First-principles data

aqueous [Cr(HO2)2(OH)(H2O)3], octahedral, quartet, ligand bound by 2 O, protonated at O ×2; ligand, in any protonation state: peroxide by B3LYP-D4/C-PCM with no outer waters -> shortest bond length from Cr to the ligand's O 1.922 Å, longest bond length from Cr to the ligand's O 1.930 Å, bond length from Cr to hydroxide 1.917 Å, shortest bond length from Cr to water 2.100 Å, longest bond length from Cr to water 2.111 Å